Crystal; Space group; System; Method; Remark; Result
Y3MnAl3Si2; P-62m, no. 189; -; HSE06; not the ground state; "DOS near E_F (about ±0.4 eV) 0.343 states/eV per atom; spin polarization P close to the Fermi level 3.41 %; largest local magnetic moment (spin contribution) 3.872 μ_B"
TiTaC; R3m, no. 160; Nb substituting for Ta (site 1 of 2), 1 out of 8; r2SCAN; -; DOS near E_F (about ±0.4 eV) 0.608 states/eV per atom
HfZrGe2As2; P4mm, no. 99; neutral vacancy on the As sublattice (9-fold site), supercell size: 24 atoms; r2SCAN; -; "mean outward displacement of first-shell atoms from the defect site 0.020 Å; maximum atomic displacement in the host lattice 0.104 Å"
SrAu4ZnIn; I-4m2, no. 119; (100) slab, film 3.5 angstroms in thickness; HISS; doubtful; DOS near E_F (about ±0.2 eV) 0.289 states/eV per atom
ordered ZnS0.5Se0.5; Pmm2, no. 25; P substituting for S (site 1 of 3), 1 out of 6; PBEsol; -; "calculated largest eigenvalue gap in the neighborhood of the Fermi level 1.460 eV; calculated energy of the lowest unoccupied state relative to the highest occupied state 0.000 eV"
HfZr2Ru3; P-3m1, no. 164; (10-10) slab, film 7.9 angstroms in thickness; WC; -; DOS near E_F (about ±0.2 eV) 0.570 states/eV per atom
Cr15Sb; Cm, no. 8; pair arrangement: intermediate; MS0; -; DOS near E_F (about ±0.4 eV) 0.809 states/eV per atom
Lu5Rh3; P63/mcm, no. 193; neutral Rh antisite on the Lu site (8-fold site), 32-atom cell, Rh-rich growth conditions; r2SCAN; -; formation enthalpy -1.4 eV